DFT results

amorphous In-Ga-Zn oxide (In:Ga:Zn = 2:1:2), mean spectrum of 8 random O atoms, defect-free, quenched sample 7, 1 eV broadening, energy scale calibrated to ZnO's measured peak by r2SCAN with half a core hole (remark: such values missed their lab check; a learned potential made the glass) → E_onset (O K-edge, σ = 0.25 Mb) 531.72 eV, centre of gravity of the oxygen K-edge X-ray absorption spectrum over 528–548 eV 538.78 eV, energy of the 1st of 2 peaks in the oxygen K-edge X-ray absorption spectrum 535.1 eV, energy of the 2nd of 2 peaks in the O K-edge XANES 538.7 eV
β-ZrF4(100) with one added ZrF4 unit, reaction Zr* + F* + NH3(g) → Zr(NH2)* + HF(g) at the added Zr atom (originally bonded to 6 F), 1.54 nm² cell by HSE06-D3(BJ)//r2SCAN+rVV10 (remark: not checked against measurements) → ligand uptake energy (negative = exothermic) 0.64 eV
amorphous SiO2 with 4.1 OH per nm², N atom (in a molecule with no bond to the surface; bonded to 2 H and C; accepting an H bond from O, donating 2 H bonds to O) of intact adsorbed tBuNH2, coverage 0.69 per nm² by r2SCAN+rVV10 (remark: one small patch, and a learned potential made the glass; the surface is metastable, as it has a lower form; at best metastable, as a reacted form is lower) → bond distance R(N–H) 1.02 Å, bond distance R(N–C) 1.49 Å, r(H···A) as hydrogen-bond acceptor from O–H 1.45 Å, minimum hydrogen–acceptor distance in hydrogen bonds donated to oxygen 2.05 Å, perpendicular height above the outermost heavy atom of the adsorbate-free substrate -0.6 Å
hafnon (hafnium orthosilicate), Si-Si pair (Si_Hf–Si_Hf), in the q = -2 charge state by r²SCAN (remark: such values missed their lab check) → O 1s E_B(defective) − E_B(pristine) in the initial-state picture for an atom 1.4 Å from the defect centre -0.79 eV, O 1s E_B(defective) − E_B(pristine) in the initial-state picture for an atom 1.5 Å from the defect centre -0.66 eV, O 1s E_B(defective) − E_B(pristine) in the initial-state picture for an atom 2.3 Å from the defect centre -0.50 eV, O 1s E_B(defective) − E_B(pristine) in the initial-state picture for an atom 2.4 Å from the defect centre 0.15 eV, O 1s E_B(defective) − E_B(pristine) in the initial-state picture for an atom 2.8 Å from the defect centre 0.55 eV, O 1s E_B(defective) − E_B(pristine) in the initial-state picture for an atom 3.0 Å from the defect centre -1.91 eV
a-In–Ga–Zn–O with cation ratio In:Ga:Zn = 10:1:1, In atom (bonded to 5 O at 2.09 to 2.20 Å), defect-free, melt-quenched sample 6 by LAK on r2SCAN geometries (remark: such values missed their lab check, which had only other elements; a learned potential made the glass) → ¹¹⁵In quadrupole coupling C_Q (eQV_zz/h) 260 MHz
wurtzite ZnO [P63mc], Re on Zn's site, net spin 2 μB at charge +3 and 3 μB at charge +2 by HISS (remark: from an extrapolated curve; such values missed their lab check) → reorganization energy in charge state +2, from the optimized geometry of charge state +3 1.45 eV, HR factor, q = +2, starting at the q = +3 geometry 45
Cu monomer at an A step (square microfacet) on Ag(111) by PBEsol → energy change for attachment to the step from the lower terrace, relative to the terrace site -0.634 eV
surface reaction Si2H6_ads → SiH3SiH2_ads + H_ads on Ru(10-15) with 8.9 × 10¹⁴ cm⁻² of preadsorbed O, 1.35 nm² of surface per periodic cell by harmonic transition-state theory on RPBE//rev-vdW-DF2 (remark: it may split as it lands; the search may have missed a lower arrangement of the layer; the barrier may be too low, as DFT didn't follow the whole path) → log10(k_f/s⁻¹) at 200 °C 13.0, log10(k_f/s⁻¹) at 300 °C 13.1, log10(k_f/s⁻¹) at 400 °C 13.1
hexagonal tantalum mononitride [P-62m], vacancy-assisted Hf migration, substituting for Ta, as a complex with a vacant Ta site by r²SCAN (remark: not checked against measurements; activation energies built on it missed their lab check) → in-plane migration barrier, (001) plane 3.59 eV, upper bound on the barrier to 3D long-range migration, E_m 4.17 eV, peak energy of the highest impurity–vacancy exchange step, measured from the most strongly bound impurity–vacancy pair 3.01 eV
interstitial Re in amorphous TiB2, largest-void insertion with ionic relaxation, mean of the per-site values by PBEsol on r2SCAN geometries (remark: not checked against measurements; a learned potential made the glass; the glass settled further at some sites) → solution energy with respect to elemental bulk Re -0.50 eV
one adsorbed cobalt atom at a step with a triangular microfacet (B type) on the (0001) surface of zirconium by PBEsol (remark: the same calculation in r2SCAN+rVV10 missed its lab check on barriers; a lower route may have been missed; relaxed in another spin state, of nearly the same energy; functionals disagree on its spin) → activation energy for step descent via the exchange mechanism, starting at the upper edge 0.275 eV
anatase (titania), Ti-site Cr (Cr_Ti), charge -1, spin 3/2, about D2d symmetry, nucleus: Cr with 6 O at 1.97 to 1.98 Å, part of the defect and with the most spin by r2SCAN on HSE06 geometries → spin density integrated over the atom's Voronoi cell 2.723 electrons
amorphous In-Ga oxide (In:Ga = 2:1), In atom (bonded to 6 O; 3.39 Å from the defect) at an O vacancy holding one H (charge -1; as H on metal; the missing O was bonded to 1 In and 2 Ga; nearest metals Ga at 1.8 Å, Ga at 2.0 Å, In at 2.4 Å, Ga at 2.8 Å and In at 3.1 Å) by r²SCAN (remark: such values missed their lab check, which had only other elements; a learned potential made the glass; it may ionize in a larger cell; metals trap two of the electrons, and in HSE06 such forms are almost never as stable as charge +1) → ¹¹⁵In quadrupole coupling C_Q (eQV_zz/h) 145 MHz, η (EFG) 0.40
N adsorbate on a stepped Rh(211) slab, N at its most stable site, 1.4 atoms/nm² by rev-vdW-DF2 → N height above the topmost atoms of the clean surface 0.74 Å, nearest-neighbor N–Rh distance 1.88 Å, AIM atomic charge q_N -0.68 e
atomic F adsorbed on Al-terminated γ-TiAl(110) precovered with 17.5 Al per nm², 1.37 nm² of surface per periodic cell by rev-vdW-DF2 (remark: this method missed its lab check on clean surfaces) → adsorption energy E_ads (negative = bound) -5.64 eV, change in adsorption energy relative to the clean surface (positive = weaker binding) -0.28 eV
one Mg adatom on a single-layer h-BN sheet, unreacted with the surface by r2SCAN+rVV10 (remark: this method missed its lab check) → energy gain on adsorption of an isolated atom, E(slab) + E(free atom) − E(adatom/slab) 0.14 eV
zinc-blende ZnS(110), with one H2S for each top Zn, a third of them split into SH and H, recoil ejection of H2S from the surface, one run with H2S recoiling as a unit at an initial 0.8605 eV along the outward normal, bound to the surface by 1 S–Zn bond, its S starting 0.76 Å below the uppermost atom, 1.22 nm² supercell at 0 K by r2SCAN molecular dynamics → peak force opposing H2S ejection 0.56 eV/Å, outward z-displacement of H2S at the point of maximum force 0.610 Å, ejection angle from the surface normal as the H2S clears the surface 16 deg, translational kinetic energy of H2S parallel to the surface at the moment of escape 0.01 eV, KE_rot + KE_vib of H2S as it clears the surface 0.00 eV, slab kinetic energy at the moment of H2S escape 0.06 eV
bare Co(0001) surface, C atom (bonded to 3 H and C) of intact adsorbed EtCOOH, coverage = 1.19/nm2 by r2SCAN ΔSCF on r2SCAN+rVV10 geometries (remark: not checked against measurements; the hole is probably overscreened in this small cell) → C 1s core-level shift vs. C bonded to 3 H and C in gaseous propanoic acid (adsorbate-free surface work function added) -0.53 eV, final-state (screening) part of the C 1s shift (relative to C bonded to 3 H and C in gaseous EtCOOH, after adding the adsorbate-free surface's work function) -1.85 eV
otherwise H-terminated diamond(110), reaction SiH3* → SiH2* + H* (decomposition of an adsorbed fragment; the group's H moves to a surface C atom that is bonded to its site) at two bonded surface atoms (C-SiH3 and bare C), calculated in a cell of 1.07 square nanometers by RPBE//r2SCAN+rVV10 (remark: r2SCAN+rVV10 missed its lab check on barriers; the reference surface relaxed to a lower form) → reaction barrier 0.96 eV, activation energy of the backward reaction 1.05 eV
amorphous SiOCN with 11% H (modelled as Si40O40N18C10H14), reaction Si-O + H2S → Si-SH + H-O of one molecule with one Si-O bond, mean over 3 typical bonds by PBE0-D3(BJ) on r2SCAN+rVV10 geometries (remark: the same calculation in r2SCAN+rVV10 missed its lab check on reaction energies; the glass is a bond-switching model; at some sites the attacked bond doesn't fully break) → E(product) − E(empty glass) − E(free molecule) 1.92 eV
gaseous WCl5(NHtBu)⁻, doublet, anion of: (tert-butylamido)pentachlorotungsten by ωB97X-D3(BJ) → ZPE 3.959 eV
indium gallium oxide (amorphous, 1 In per 2 Ga), O atom (bonded to 2 In and 1 Ga; 3.97 Å from the defect) at interstitial H (charge +1; as a hydroxyl; nearest metals Ga at 2.5 Å, In at 2.6 Å, Ga at 2.6 Å, In at 2.7 Å and In at 2.9 Å) by HSE06 on r2SCAN geometries (remark: such values missed their lab check; a learned potential made the glass) → C_Q(¹⁷O) 3.74 MHz
monoclinic HfO2(-111) with hydroxyl coverages of 2.3 OH/nm² (terminal) and 2.3 OH/nm² (bridging), reaction O-Ti(OiPr)3* + H2O → O-Ti(OH)(OiPr)2* + iPrOH (co-reactant's ligand exchange; following O-H* + Ti(OiPr)4 → O-Ti(OiPr)3* + iPrOH; the grafted Ti is bonded to two O of the surface), cell cross-section 1.31 nm² parallel to the surface by rev-vdW-DF2//r2SCAN+rVV10 (remark: r2SCAN+rVV10 missed its lab check on barriers; the barrier may be largely the molecule's release from another site) → energy barrier measured from the adsorbed state 1.49 eV, relative energy of the transition state (zero = separated reactants) 0.36 eV, reverse activation energy from the adsorbed products 0.08 eV
β-PbF2(111) slab, reaction PbI* + F* + HI(g) → PbI2* + HF(g) at a top Pb atom (originally bonded to 7 F), simulation cell with a 1.35 nm² cross-section parallel to the surface by rev-vdW-DF2//r2SCAN+rVV10 (remark: not checked against measurements; may include a rearrangement of the surface) → ligand uptake energy (negative = exothermic) -0.45 eV